Calculated properties

[DFT (r2SCAN)] orthorhombic W2MoAl (Ama2): permittivity at 633 nm (ε1) = 8.1, permittivity at 633 nm (ε2) = 31
[r²SCAN + spin-orbit coupling] monoclinic RbKIn2O2 (Cm): r2SCAN gap with the coupling = 0.82 eV
[r²SCAN+rVV10 shifted to the HSE06 gap] monoclinic CsInCl2 (C2/m): refractive index at long wavelengths = 1.90, electronic permittivity = 3.62, refractive index at 589 nm = 1.99, birefringence at long wavelengths = 0.044, birefringence at 589 nm = 0.064, Abbe number = 14
[DFT (r2SCAN)] RaPuO4(OH)·H2O (P-1): volume = 14 Å³ per atom
[r²SCAN+rVV10] rhombohedral K4BeP2 (R-3m): energy of formation = -0.5 eV per atom
[DFT (r2SCAN)] tetragonal Y4NpS5 (I4/mmm): nearest neighbours (Y–S) = 2.73 Å, nearest neighbours (Np–S) = 2.78 Å
[r²SCAN+rVV10 shifted to the HSE06 gap] rhombohedral CsHgAl2Cl8 (R-3): calculated onset above band gap = 2.53 eV, onset of direct absorption at 10 per μm = 3.96 eV, direct absorption at 589 nm = 0.00 per μm, efficiency of an ideal solar cell 0.5 μm thick by direct absorption = 0.1 %
[r²SCAN+U shifted to the HSE06 gap] Co2IO6 (P2/m): calculated onset above band gap = 0.02 eV, onset of direct absorption at 10 per μm = 1.85 eV, direct absorption at 589 nm = 12 per μm, efficiency of an ideal solar cell 0.5 μm thick by direct absorption = 26.7 %